DFT results

Task: estimate the r2SCAN meta-GGA result for titanium tantalum niobium carbide (TiTaNbC$_3$) [Imm2].
Answer: density of states within about 0.4 eV of the Fermi level 0.303 states/eV per atom

Q: What does r2SCAN meta-GGA give for 1T-VTe2 [P-3m1]?
A: The density of states within about 0.4 eV of the Fermi level is 0.704 states/eV per atom, the spin polarisation near the Fermi level is 71.45 % and the largest spin moment on one atom is 1.618 μB.

Q: What does DFT (PBEsol) give for monoclinic Mg2CoZnCu2 [C2/m]?
A: The density of states within about 0.4 eV of the Fermi level is 0.597 states/eV per atom, the shear modulus (Hill average) is 53.44 GPa, the Young's modulus (Hill average) is 137.9 GPa, the highest zone-centre vibration of the computed cell is 324.5 cm⁻¹, the energy of mixing from Mg2CoZn3 and Mg2CoCu3 in the R-3m structure is -29.91 meV/atom and the Poisson's ratio (Hill average) is 0.291.

Task: estimate the rev-vdW-DF2 result for Fe$_4$AsP [Imma] (remark: not the ground state).
Answer: density of states within about 0.4 eV of the Fermi level 1.061 states/eV per atom, spin polarisation near the Fermi level -42.50 % and largest spin moment on one atom 1.774 μB

Q: What does SG4 give for InGa5NPBi4 [Pmm2]?
A: The density of states within about 0.4 eV of the Fermi level is 0.154 states/eV per atom.

Q: What does DFT-LDA give for hafnium lead silicide (Hf$_{10}$PbSi) [C2/m]?
A: The density of states within about 0.4 eV of the Fermi level is 0.999 states/eV per atom.

Task: estimate the r2SCAN-L result for titanium tantalum silicide (TiTaSi) [P4/nmm].
Answer: density of states within about 0.4 eV of the Fermi level 0.600 states/eV per atom

Task: estimate the HSE06 hybrid DFT result for Al$_3$In$_3$As$_3$N$_2$Sb [Cm].
Answer: density of states within about 0.4 eV of the Fermi level 0.038 states/eV per atom

Q: What does HSE06 hybrid DFT give for Mo$_3$TiSi$_2$C$_6$ [P3m1] (+1.5% axial strain in the [0001] direction)?
A: The density of states within about 0.4 eV of the Fermi level is 0.306 states/eV per atom, the energy relative to the unstrained cell is 2.806 meV/atom and the uniaxial stress, positive in tension is 4.941 GPa.

Task: estimate the r2SCAN meta-GGA result for barium indium gallium silicide (Ba$_4$In$_5$GaSi$_2$) [Imm2].
Answer: density of states within about 0.4 eV of the Fermi level 0.465 states/eV per atom and highest zone-centre vibration of the computed cell 260.5 cm⁻¹

Q: What does LAK give for LaLuH4 [P4/mmm] (1 + 1 superlattice)?
A: The density of states within about 0.4 eV of the Fermi level is 0.244 states/eV per atom.

Q: What does DFT-LDA give for cadmium germanide (CdGe$_2$) [R$\bar{3}$m]?
A: The density of states within about 0.4 eV of the Fermi level is 0.321 states/eV per atom and the highest zone-centre vibration of the computed cell is 217.9 cm⁻¹.

Q: What does HSE06 hybrid DFT give for the Mg-Y-Cu-Ni compound Mg$_3$Y$_6$Cu$_2$Ni [Cmmm] (under biaxial strain of +0.5% in the (010) plane)?
A: The density of states within about 0.4 eV of the Fermi level is 0.561 states/eV per atom.

Q: What does r2SCAN meta-GGA give for the Pd-Cu compound PdCu [R$\bar{3}$m]?
A: The density of states within about 0.4 eV of the Fermi level is 1.002 states/eV per atom.

Q: What does r2SCAN+rVV10 give for CuCN2 [P21/c]?
A: The density of states within about 0.4 eV of the Fermi level is 0.416 states/eV per atom, the shear modulus (Hill average) is 35.05 GPa, the Young's modulus (Hill average) is 94.63 GPa, the highest zone-centre vibration of the computed cell is 1982 cm⁻¹, the Poisson's ratio (Hill average) is 0.350 and the longitudinal speed of sound in a polycrystal is 5.944 km/s.

Task: estimate the MS0 result for In$_2$Ag$_2$SeS$_3$ [Pm].
Answer: density of states within about 0.4 eV of the Fermi level 0.058 states/eV per atom and energy of mixing from AgInS2 and AgInSe2 in the Pmn21 structure 0.952 meV/atom

Q: What does DFT-LDA give for monoclinic Al2BiAsTe4 [P2/m]?
A: The density of states within about 0.4 eV of the Fermi level is 0.476 states/eV per atom.

Task: estimate the PBEsol+SOC result for platinum trifluoride [R$\bar{3}$c].
Answer: density of states within about 0.4 eV of the Fermi level 0.543 states/eV per atom

Q: What does r2SCAN meta-GGA give for RhMnFe$_2$La$_2$Si$_4$ [C222] (remark: doubtful: the cell isn't fully relaxed)?
A: The density of states within about 0.4 eV of the Fermi level is 0.764 states/eV per atom, the spin polarisation near the Fermi level is -16.18 %, the largest spin moment on one atom is 3.360 μB and the energy of mixing from LaFeRhSi2 and LaFeMnSi2 in the I-4m2 structure is 43.79 meV/atom.

Q: What does DFT (PBEsol) give for tin germanide (Sn$_2$Ge$_3$) [R3m]?
A: The density of states within about 0.4 eV of the Fermi level is 0.091 states/eV per atom and the highest zone-centre vibration of the computed cell is 255.1 cm⁻¹.

Q: What does WC give for the Ni-Pt-Ag-Bi compound Ni$_2$PtAg$_3$Bi$_6$ [R$\bar{3}$] (under biaxial strain of +0.5% in the (0001) plane)?
A: The density of states within about 0.4 eV of the Fermi level is 0.414 states/eV per atom.

Task: estimate the HSE06 hybrid DFT result for tantalum niobium tungsten carbide (TaNbW$_2$C$_2$) [Pm].
Answer: density of states within about 0.4 eV of the Fermi level 0.319 states/eV per atom

Task: estimate the DFT (PBEsol) result for lanthanum yttrium iron silicide (LaY$_2$Fe$_3$Si$_6$) [C2/m].
Answer: density of states within about 0.4 eV of the Fermi level 0.703 states/eV per atom, shear modulus (Hill average) 59.09 GPa, Young's modulus (Hill average) 154.4 GPa, highest zone-centre vibration of the computed cell 398.5 cm⁻¹, energy of mixing from LaFeSi2 and YFeSi2 in the R-3m structure 13.15 meV/atom and Poisson's ratio (Hill average) 0.306

Task: estimate the DFT-LDA result for strontium superoxide [C2/c].
Answer: density of states within about 0.4 eV of the Fermi level 0.888 states/eV per atom

Q: What does optPBE-vdW give for gamma′-Co$_3$Ta?
A: The density of states within about 0.4 eV of the Fermi level is 1.097 states/eV per atom.

Q: What does r2SCAN meta-GGA give for the Ni-Pt-Fe compound NiPt$_2$Fe [P4/mmm]?
A: The density of states within about 0.4 eV of the Fermi level is 0.638 states/eV per atom, the spin polarisation near the Fermi level is -57.78 %, the highest zone-centre vibration of the computed cell is 246.2 cm⁻¹ and the largest spin moment on one atom is 3.497 μB.

Task: estimate the mBEEF result for Zr2TaRu6Sn3 [Cmmm].
Answer: density of states within about 0.4 eV of the Fermi level 0.513 states/eV per atom

Task: estimate the HSE12s result for Ga$_2$Se$_2$Te [C2/m].
Answer: density of states within about 0.4 eV of the Fermi level 0.314 states/eV per atom

Task: estimate the r2SCAN-L result for the Y-Sc-Ag compound YScAg$_3$ [Cmcm].
Answer: density of states within about 0.4 eV of the Fermi level 0.694 states/eV per atom

Task: estimate the DFT (PBEsol) result for yttrium scandium sulfide (YSc$_3$S$_4$) [Pm$\bar{3}$m].
Answer: density of states within about 0.4 eV of the Fermi level 0.505 states/eV per atom, highest zone-centre vibration of the computed cell 372.8 cm⁻¹ and energy of mixing from ScS and YS in the Fm-3m structure 34.92 meV/atom

Q: What does DFT-LDA give for copper aluminum gallium sulfide (Cu$_4$AlGaS$_6$) [Cm] (under biaxial strain of +1.2% in the (001) plane)?
A: The density of states within about 0.4 eV of the Fermi level is 0.518 states/eV per atom.

Q: What does HSE06+D3(BJ) give for hafnium tantalum platinum sulfide (HfTa$_2$Pt$_2$S$_{10}$) [C2/m] (under biaxial strain of +1.5% in the (100) plane)?
A: The density of states within about 0.4 eV of the Fermi level is 0.238 states/eV per atom, the energy relative to the unstrained cell is 4.326 meV/atom and the mean in-plane stress, positive in tension is 2.385 GPa.